First-principles data

Crystal  System  Theory  Remark  Result
gaseous GaH2Cl  name: chlorodihydridogallium  ωB97M-V//ωB97X-D3(BJ)  -  gallium 4p content of the orbital containing the added electron in the relaxed negative ion 59 %; gallium 4s content of the orbital containing the added electron in the relaxed negative ion 17 %; hydrogen 1s content of the orbital containing the added electron in the relaxed negative ion 11 %; chlorine 3p content of the orbital containing the added electron in the relaxed negative ion 7 %; share of the attached electron's orbital in the relaxed anion not accounted for by the isolated atoms' occupied shells 6 %; r.m.s. radius of the attached electron's orbital in the geometry-optimised anion 2.0 Å
amorphous In-Ga-Zn-O (In:Ga:Zn = 1:3:6)  O atom (bonded to 1 In and 2 Zn; 2.57 Å from the defect) at interstitial H (charge -1; as a hydroxyl; nearest metals Zn at 2.4 Å, Ga at 2.4 Å, Zn at 2.6 Å, Ga at 2.9 Å and Zn at 3.2 Å)  r2SCAN meta-GGA  such values missed their lab check; a learned potential made the glass; it may ionize in a larger cell; metals trap two of the electrons, and in HSE06 such forms are almost never as stable as charge +1  ¹⁷O QCC (C_Q) 3.71 MHz; asymmetry parameter of the nuclear quadrupole interaction 0.83
a-SiO2 with OH:Si = 1:6 (Si36O75H6 cell)  reaction Si-O + HF → Si-F + H-O of one molecule with one Si-O bond, single typical site: bond length 1.62 Å, Si under attack with 4 O neighbors, departing O with 2 Si neighbors and a bond angle of 131°  r2SCAN+rVV10  the glass is a bond-switching model; the attacked bond doesn't fully break  zero-point energy (ZPE) contribution to the transition state energy, referenced to the isolated molecule and the empty glass 0.01 eV; ZPE(products) − ZPE(free reactant molecule) − ZPE(empty glass) 0.09 eV
reaction AlH2(acac)* → AlH2* + acac* on Al-terminated RuAl(100)  acac: acetylacetonate  harmonic transition-state theory on optB88-vdW//rev-vdW-DF2  the same calculation in rev-vdW-DF2 missed its lab check on barriers; an earlier saddle may be higher  lg(k_fwd/s⁻¹) at 200 °C -0.9; lg(k_fwd/s⁻¹) at 300 °C 2.0; lg(k_fwd/s⁻¹) at 400 °C 4.0; base-10 logarithm of the per-site reverse rate constant in s⁻¹ at 300 °C and unit coverages 9.9; log10 of the reactive sticking probability at 300 °C 0.0
Rh(CH2CHCH2) on Si-terminated RhSi(011) in the MnP structure, indexed with b < a < c  -  rev-vdW-DF2  -  net QTAIM charge on the adsorbate -0.38 e; change in work function due to adsorption of one adsorbate per 1.58 nm² -0.26 eV; highest harmonic vibrational frequency of the adsorbate 3120 1/cm
the aqueous cleavage of the Si-C bond of Si(OH)2F-CH3 (a cluster model of a low-k organosilicate) by OH⁻  3 further explicit waters, etchant at 1 mol/L, associative path  ωB97M-V/C-PCM//B3LYP-D4  this method missed its lab check; the change with temperature is unreliable  lg(k/s⁻¹) per bond from Eyring theory at 80 °C and c(etchant) = 1 mol/L -6.9
W-on-Ga substitutional defect near the amorphous HfO2/amorphous InGa3Zn2O8 heterointerface  at a depth of 5.8 Å in amorphous InGa3Zn2O8 from interface 1  r2SCAN meta-GGA  one site in one model; one charge is only metastable; the glass itself may hold the carrier; includes a wider rearrangement of the stack; the same calculation in HSE06 missed its lab check  thermodynamic transition level ε(+3/+2) relative to the valence band maximum of amorphous InGa3Zn2O8 2.17 eV
clean TiN(100)  O atom (in C3H5O2; bonded to C, and to Ti of the surface; one of 2 alike) of reacted EtCOOH (split into C3H5O2 (on Ti) and H (on Ti)), surface coverage 0.86 nm⁻²  RPBE ΔSCF on r2SCAN+rVV10 geometries  its lab check passed, but had no case like this; other products may be lower  Fermi-referenced O 1s XPS binding energy calibrated to a single measured peak 531.87 eV